Calculated properties

transition-state theory on rev-vdW-DF2//r2SCAN+rVV10 predicts that bis(cyclopentadienyl)dihydridomolybdenum adsorbed on a full inhibitor layer of (dimethylamino)trimethylsilane (bound by SiMe3(NMe2) → SiC5H14N* + ½ H2; 2.0 per nm²) on bare (110) face of tungsten (in-plane cell area 1.48 nm²) (remark: not checked against measurements; with estimated vibrations) has an activation energy of non-dissociative desorption at 250 °C (Arrhenius) of 0.45 eV, a log10 of the rate coefficient for molecular desorption in s⁻¹ at 150 °C of 11.6 and a log10 of the rate coefficient for molecular desorption in s⁻¹ at 250 °C of 12.7.
transition-state theory on ωB97M-V//r2SCAN+rVV10 predicts that bis(cyclopentadienyl)ruthenium adsorbed on a full inhibitor layer of (dimethylamino)trimethylsilane (bound by SiMe3(NMe2) + H* → SiC3H9* + C2H7N; 2.8 per nm²) on amorphous SiO2 with 4.1 OH per nm² (1.45 nm² cell) (remark: not checked against measurements; one patch of a glass that a learned potential made; the slab has a lower form; with estimated vibrations) has an activation energy of non-dissociative desorption at 250 °C (Arrhenius) of 0.53 eV, a log10 of the rate coefficient for molecular desorption in s⁻¹ at 150 °C of 9.9, a log10 of the rate coefficient for molecular desorption in s⁻¹ at 250 °C of 11.2 and a log10 of the rate coefficient for molecular desorption in s⁻¹ at 350 °C of 12.0.
transition-state theory on optB88-vdW//r2SCAN+rVV10 predicts that 1,3-diisopropylimidazol-2-ylidene adsorbed on bare (0001) face of ruthenium (in-plane cell area 1.01 nm²) (remark: not checked against measurements; crowded by its periodic images) has an activation energy of non-dissociative desorption at 250 °C (Arrhenius) of 2.71 eV, a log10 of the rate coefficient for molecular desorption in s⁻¹ at 150 °C of -12.4, a log10 of the rate coefficient for molecular desorption in s⁻¹ at 250 °C of -6.2, a log10 of the rate coefficient for molecular desorption in s⁻¹ at 350 °C of -2.0 and a log10 of the rate coefficient for molecular desorption in s⁻¹ at 450 °C of 0.9.
transition-state theory on ωB97M-V//r2SCAN+rVV10 predicts that N,N-dimethylaniline adsorbed on OH-terminated amorphous HfO₂ (6.7 OH nm⁻²) (in-plane cell area 1.19 nm²) (remark: not checked against measurements; one patch of a glass that a learned potential made) has an activation energy of non-dissociative desorption at 250 °C (Arrhenius) of 1.27 eV, a log10 of the rate coefficient for molecular desorption in s⁻¹ at 150 °C of 3.6, a log10 of the rate coefficient for molecular desorption in s⁻¹ at 250 °C of 6.5, a log10 of the rate coefficient for molecular desorption in s⁻¹ at 350 °C of 8.5 and a log10 of the rate coefficient for molecular desorption in s⁻¹ at 450 °C of 9.8.
transition-state theory on ωB97M-V//r2SCAN+rVV10 predicts that bis(cyclopentadienyl)dimethylhafnium adsorbed on a full inhibitor layer of acetic acid (bound by AcOH + NH2* → C2H3O2* + NH3; 4.3 per nm²), less one molecule per cell, on amorphous Si₃N₄ with surface densities of 4.3 NH₂ and 4.3 NH per nm² (in-plane cell area 1.16 nm²) (remark: not checked against measurements; one patch of a glass that a learned potential made; the slab has a lower form; with estimated vibrations) has an activation energy of non-dissociative desorption at 250 °C (Arrhenius) of 0.94 eV, a log10 of the rate coefficient for molecular desorption in s⁻¹ at 150 °C of 6.5, a log10 of the rate coefficient for molecular desorption in s⁻¹ at 250 °C of 8.7 and a log10 of the rate coefficient for molecular desorption in s⁻¹ at 350 °C of 10.2.
transition-state theory on rev-vdW-DF2//r2SCAN+rVV10 predicts that tricarbonyl(cycloheptatriene)molybdenum adsorbed on a full inhibitor layer of butylphosphonic acid (bound by BuPO3H2 + OH* → PC4H10O3* + H2O; 5.4 per nm²), less one molecule per cell, on OH-terminated amorphous Al₂O₃ (7.2 OH nm⁻²) (in-plane cell area 1.11 nm²) (remark: not checked against measurements; one patch of a glass that a learned potential made; the reference layer relaxed to a lower form; the slab has a lower form; with estimated vibrations) has an activation energy of non-dissociative desorption at 250 °C (Arrhenius) of 0.57 eV, a log10 of the rate coefficient for molecular desorption in s⁻¹ at 150 °C of 11.2 and a log10 of the rate coefficient for molecular desorption in s⁻¹ at 250 °C of 12.5.